Simulation summary

ωB97M-V/SMD//B3LYP-D4 with 12 explicit outer waters gives the aqueous equilibrium [Zr(OH)4(H2O)2] + H3P2O7⁻ + H⁺ ⇌ [Zr(P2O7)(H2O)6] (ligand, in any protonation state: pyrophosphate) (remark: not checked against measurements, and ωB97M-V/SMD's mean absolute error on binding constants is 2.5 log units; a species often fell apart among outer waters) a log10 of the equilibrium constant at 25 °C of 17.7 and a standard Gibbs energy of reaction at 25 °C of -101.2 kJ/mol.